Task: estimate the DFT-r2SCAN result for RhPd2Sb4 [C2/m].
Answer: absorption cross section per particle volume (C_abs/V) for a small sphere immersed in water, 400 to 700 nm 15 μm²/μm³ and absorption cross section per particle volume (C_abs/V) for a small sphere immersed in water, 700 to 1350 nm 4.3 μm²/μm³

Task: estimate the r²SCAN+rVV10 result for Ba2 Cu1 Rh1 [R3m, no. 160].
Answer: absorption cross section per particle volume (C_abs/V) for a small sphere immersed in water, 400 to 700 nm 21 μm²/μm³ and absorption cross section per particle volume (C_abs/V) for a small sphere immersed in water, 700 to 1350 nm 9.8 μm²/μm³

Task: estimate the DFT-r2SCAN result for As3 Ni2 Zr2 [C2/m, no. 12].
Answer: absorption cross section per particle volume (C_abs/V) for a small sphere immersed in water, 400 to 700 nm 14 μm²/μm³ and absorption cross section per particle volume (C_abs/V) for a small sphere immersed in water, 700 to 1350 nm 5.6 μm²/μm³

Task: estimate the DFT-r2SCAN result for As2 S1 Si1 Y4 [P2/m, no. 10].
Answer: absorption cross section per particle volume (C_abs/V) for a small sphere immersed in water, 400 to 700 nm 14 μm²/μm³ and absorption cross section per particle volume (C_abs/V) for a small sphere immersed in water, 700 to 1350 nm 7.3 μm²/μm³

Q: What does DFT-r2SCAN give for Ga1 N1 Y2 Zr1 [P4/mmm, no. 123]?
A: The absorption cross section per particle volume (C_abs/V) for a small sphere immersed in water, 400 to 700 nm is 14 μm²/μm³ and the absorption cross section per particle volume (C_abs/V) for a small sphere immersed in water, 700 to 1350 nm is 3.9 μm²/μm³.

Task: estimate the DFT-r2SCAN result for Ru6 Sc5 Ti1 [Cmmm, no. 65].
Answer: absorption cross section per particle volume (C_abs/V) for a small sphere immersed in water, 400 to 700 nm 12 μm²/μm³ and absorption cross section per particle volume (C_abs/V) for a small sphere immersed in water, 700 to 1350 nm 10 μm²/μm³

Q: What does DFT-r2SCAN give for In8 La2 Pt1 [P4/mmm, no. 123]?
A: The absorption cross section per particle volume (C_abs/V) for a small sphere immersed in water, 400 to 700 nm is 17 μm²/μm³ and the absorption cross section per particle volume (C_abs/V) for a small sphere immersed in water, 700 to 1350 nm is 4.2 μm²/μm³.

Q: What does DFT-r2SCAN give for ordered ScPdGa₀.₅Al₁.₅ [Cm, no. 8]?
A: The absorption cross section per particle volume (C_abs/V) for a small sphere immersed in water, 400 to 700 nm is 18 μm²/μm³ and the absorption cross section per particle volume (C_abs/V) for a small sphere immersed in water, 700 to 1350 nm is 5.2 μm²/μm³.

Task: estimate the DFT-r2SCAN result for Mg1 Ru1 Sn1 [Fdd2, no. 43].
Answer: absorption cross section per particle volume (C_abs/V) for a small sphere immersed in water, 400 to 700 nm 11 μm²/μm³ and absorption cross section per particle volume (C_abs/V) for a small sphere immersed in water, 700 to 1350 nm 3.0 μm²/μm³

Q: What does DFT-r2SCAN give for Cu1 Ga1 Y1 [P6₃/mmc, no. 194]?
A: The absorption cross section per particle volume (C_abs/V) for a small sphere immersed in water, 400 to 700 nm is 28 μm²/μm³ and the absorption cross section per particle volume (C_abs/V) for a small sphere immersed in water, 700 to 1350 nm is 6.5 μm²/μm³.

Task: estimate the DFT-r2SCAN result for Co7 Ni9 [Pm-3m, no. 221].
Answer: absorption cross section per particle volume (C_abs/V) for a small sphere immersed in water, 400 to 700 nm 17 μm²/μm³ and absorption cross section per particle volume (C_abs/V) for a small sphere immersed in water, 700 to 1350 nm 3.8 μm²/μm³

Q: What does DFT-r2SCAN give for F1 Pu1 S1 [P4/nmm, no. 129]?
A: The absorption cross section per particle volume (C_abs/V) for a small sphere immersed in water, 400 to 700 nm is 3.5 μm²/μm³ and the absorption cross section per particle volume (C_abs/V) for a small sphere immersed in water, 700 to 1350 nm is 5.8 μm²/μm³.

Task: estimate the DFT-r2SCAN result for Sr2Ni3RhSn4 [P-4m2].
Answer: absorption cross section per particle volume (C_abs/V) for a small sphere immersed in water, 400 to 700 nm 28 μm²/μm³ and absorption cross section per particle volume (C_abs/V) for a small sphere immersed in water, 700 to 1350 nm 5.8 μm²/μm³

Task: estimate the DFT-r2SCAN result for AuCu3-type ThSn₃.
Answer: absorption cross section per particle volume (C_abs/V) for a small sphere immersed in water, 400 to 700 nm 12 μm²/μm³ and absorption cross section per particle volume (C_abs/V) for a small sphere immersed in water, 700 to 1350 nm 4.1 μm²/μm³

Task: estimate the DFT-r2SCAN result for Ga1 Ge1 Sr1 [P3m1, no. 156].
Answer: absorption cross section per particle volume (C_abs/V) for a small sphere immersed in water, 400 to 700 nm 13 μm²/μm³ and absorption cross section per particle volume (C_abs/V) for a small sphere immersed in water, 700 to 1350 nm 8.3 μm²/μm³

Q: What does DFT-r2SCAN give for ZrP [Fm-3m]?
A: The absorption cross section per particle volume (C_abs/V) for a small sphere immersed in water, 400 to 700 nm is 21 μm²/μm³ and the absorption cross section per particle volume (C_abs/V) for a small sphere immersed in water, 700 to 1350 nm is 8.4 μm²/μm³.